Within r2SCAN + spin-orbit coupling, KNaIn2Cl8 (I-4, #82) is found to have a spin splitting of the valence band of 0.00 meV and an energy separation of the spin-split conduction bands of 0.00 meV.
tin(II) carbonate (Pnma, #62) was studied in r2SCAN + spin-orbit coupling, where its spin splitting of the valence band equals 0.00 meV, its VB spin-splitting coefficient α equals 0.00 eV Å, its energy separation of the spin-split conduction bands equals 0.00 meV and its conduction-band spin-splitting coefficient α equals 0.00 eV Å.
BaSr4Te5 (I4/mmm, #139) was studied in r2SCAN + spin-orbit coupling, where its spin splitting of the valence band equals 0.00 meV, its VB spin-splitting coefficient α equals 0.00 eV Å, its energy separation of the spin-split conduction bands equals 0.00 meV and its conduction-band spin-splitting coefficient α equals 0.00 eV Å.
Within r2SCAN + spin-orbit coupling, SrNbO2N (P42/mcm) is found to have a spin splitting of the valence band of 0.00 meV, a VB spin-splitting coefficient α of 0.00 eV Å, an energy separation of the spin-split conduction bands of 0.00 meV and a conduction-band spin-splitting coefficient α of 0.00 eV Å.
BaWO3(SeO3) (P2_1/c, #14) was studied in r2SCAN + spin-orbit coupling, where its spin splitting of the valence band equals 0.00 meV, its VB spin-splitting coefficient α equals 0.00 eV Å, its energy separation of the spin-split conduction bands equals 0.00 meV and its conduction-band spin-splitting coefficient α equals 0.00 eV Å.
Within r2SCAN + spin-orbit coupling, Cs3ZnF5 (I4/mcm, #140) is found to have a spin splitting of the valence band of 0.00 meV, a VB spin-splitting coefficient α of 0.00 eV Å, an energy separation of the spin-split conduction bands of 0.00 meV and a conduction-band spin-splitting coefficient α of 0.00 eV Å.
gallium tantalate (C2/m, #12) was studied in r2SCAN + spin-orbit coupling, where its spin splitting of the valence band equals 0.00 meV, its VB spin-splitting coefficient α equals 0.00 eV Å, its energy separation of the spin-split conduction bands equals 0.00 meV and its conduction-band spin-splitting coefficient α equals 0.00 eV Å.
Within r2SCAN + spin-orbit coupling, NaTl3W2O8 (P-3m1, #164) is found to have a spin splitting of the valence band of 0.00 meV, a VB spin-splitting coefficient α of 0.00 eV Å, an energy separation of the spin-split conduction bands of 0.00 meV and a conduction-band spin-splitting coefficient α of 0.00 eV Å.
X2-Lu2SiO5 (C2/c) was studied in r2SCAN + spin-orbit coupling, where its spin splitting of the valence band equals 0.00 meV, its VB spin-splitting coefficient α equals 0.00 eV Å, its energy separation of the spin-split conduction bands equals 0.00 meV and its conduction-band spin-splitting coefficient α equals 0.00 eV Å.
C20H16N4O4 (P-1, #2) was studied in r2SCAN + spin-orbit coupling, where its spin splitting of the valence band equals 0.00 meV, its VB spin-splitting coefficient α equals 0.00 eV Å, its energy separation of the spin-split conduction bands equals 0.00 meV and its conduction-band spin-splitting coefficient α equals 0.00 eV Å.
Within r2SCAN + spin-orbit coupling, Na2Mg2(C2O4)3·2H2O (P2_1/c, #14) is found to have a spin splitting of the valence band of 0.00 meV, a VB spin-splitting coefficient α of 0.00 eV Å, an energy separation of the spin-split conduction bands of 0.00 meV and a conduction-band spin-splitting coefficient α of 0.00 eV Å.
Rb2GeW3O12 (C2, #5) was studied in r2SCAN + spin-orbit coupling, where its spin splitting of the valence band equals 0.00 meV and its energy separation of the spin-split conduction bands equals 180 meV.
K3Cu3Ta2S8 (C2/c, #15) was studied in r2SCAN + spin-orbit coupling, where its spin splitting of the valence band equals 0.00 meV, its VB spin-splitting coefficient α equals 0.00 eV Å, its energy separation of the spin-split conduction bands equals 0.00 meV and its conduction-band spin-splitting coefficient α equals 0.00 eV Å.
Within r2SCAN + spin-orbit coupling, SrAsH (R3m, #160) is found to have a spin splitting of the valence band of 0.00 meV, an energy separation of the spin-split conduction bands of 0.00 meV and a conduction-band spin-splitting coefficient α of 0.17 eV Å.
Within r2SCAN + spin-orbit coupling, C18H10S2 (P21/c) is found to have a spin splitting of the valence band of 0.00 meV, a VB spin-splitting coefficient α of 0.00 eV Å, an energy separation of the spin-split conduction bands of 0.00 meV and a conduction-band spin-splitting coefficient α of 0.00 eV Å.
BaH2SiP4O14 (P-1, #2) was studied in r2SCAN + spin-orbit coupling, where its spin splitting of the valence band equals 0.00 meV, its VB spin-splitting coefficient α equals 0.00 eV Å, its energy separation of the spin-split conduction bands equals 0.00 meV and its conduction-band spin-splitting coefficient α equals 0.00 eV Å.